Simulation summary

[r²SCAN] orthorhombic MnAl [Pmma]: mean atomic volume = 14.0 Å^3/atom